Rh [#225], cleavage fracture on a (111) plane decorated with Se_Rh substitutional defects, Γ_Se = 4.0 nm⁻² (1 per 4 primitive 2D cells), cell charge q = 0, cleaved between atomic planes spaced by 2.19 Å; r²SCAN (remark: not checked against measurements; r2SCAN probably overstates the clean faces' magnetism); change in the work of rigid separation from the pure host value, per selenium atom: -1.73 eV; critical cleavage stress σc for rigid separation: 25.8 GPa; relative shift of the maximum traction from the pure-crystal value: -25.4 %